{"compound": "InMnVF₆", "space_group": "P312, trigonal", "system": "(112̄0) face, 11.0 Å thin film", "method": "DFT (PBEsol)", "surface energy γ [J m-2]": 0.39}
{"compound": "Ba₂Sr₈Mg", "space_group": "C2/m, monoclinic", "system": "(110) face, 18.2 Å thin film", "method": "HSEsol", "remark": "doubtful: it includes the strain energy of another functional's geometry", "surface energy γ [J m-2]": 0.40}
{"compound": "Cs2AsF5", "space_group": "I4mm", "system": "(100) surface, 16.5 Å film", "method": "SevenNet-0+D3(BJ) (machine-learned potential)", "surface energy γ [J m-2]": 0.27}
{"compound": "Ga₂V₂O₇", "space_group": "C2/m, monoclinic", "system": "(110) face, 9.7 Å thin film", "method": "r2SCAN+rVV10", "surface energy γ [J m-2]": 0.90}
{"compound": "PbZrF₆", "space_group": "Cmme, orthorhombic", "system": "(110) face, 6.2 Å thin film", "method": "hybrid DFT (HSE06)", "surface energy γ [J m-2]": 0.24}
{"compound": "Mg₂YPd", "space_group": "Cmcm, orthorhombic", "system": "(001) face, 4.1 Å thin film", "method": "PET-OMat-S (machine-learned potential)", "surface energy γ [J m-2]": 0.93}
{"compound": "AlP", "space_group": "P4₂/mnm, tetragonal", "system": "(001) face, 3.9 Å thin film", "method": "rSCAN", "remark": "doubtful: it includes the strain energy of another functional's geometry", "surface energy γ [J m-2]": 0.83}
{"compound": "Pb4S3Se", "space_group": "Pmmn", "system": "(100) surface, 10.5 Å film", "method": "optB86b-vdW", "remark": "doubtful: it includes the strain energy of another functional's geometry", "surface energy γ [J m-2]": 0.68}
{"compound": "Y₂SnC", "space_group": "R3̄m, rhombohedral", "system": "(112̄0) face, 5.4 Å thin film", "method": "PET-OMat-S (machine-learned potential)", "surface energy γ [J m-2]": 1.12}
{"compound": "Tl₂HgGeTe₄", "space_group": "I4̄2m, tetragonal", "system": "(100) face, 8.3 Å thin film", "method": "DFT (PBEsol)", "surface energy γ [J m-2]": 0.20}
{"compound": "Pd₂B", "space_group": "Pnnm, orthorhombic", "system": "(010) face, 5.1 Å thin film", "method": "SG4", "remark": "doubtful: it includes the strain energy of another functional's geometry", "surface energy γ [J m-2]": 1.96}
{"compound": "Li₂NbVSe₄", "space_group": "P6̄m2, hexagonal", "system": "(112̄0) face, 8.6 Å thin film", "method": "DFT (PBEsol)", "remark": "doubtful", "surface energy γ [J m-2]": 1.23}
{"compound": "V₃Se₄", "space_group": "C2/m, monoclinic", "system": "(110) face, 6.4 Å thin film", "method": "PET-OMat-S (machine-learned potential)", "remark": "not the ground state", "surface energy γ [J m-2]": 0.67}
{"compound": "V3Ru", "space_group": "Cmcm", "system": "(001) surface, 10.4 Å film", "method": "WC", "remark": "doubtful: it includes the strain energy of another functional's geometry", "surface energy γ [J m-2]": 3.20}
{"compound": "K₅AuCl₄", "space_group": "C2/m, monoclinic", "system": "(010) face, 6.7 Å thin film", "method": "optPBE-vdW", "remark": "doubtful: it includes the strain energy of another functional's geometry", "surface energy γ [J m-2]": 0.35}
{"compound": "PdAgSn₄", "space_group": "P4/mmm, tetragonal", "system": "(101) face, 15.1 Å thin film", "method": "r2SCAN+SOC", "remark": "doubtful: it includes the strain energy of another functional's geometry", "surface energy γ [J m-2]": 0.51}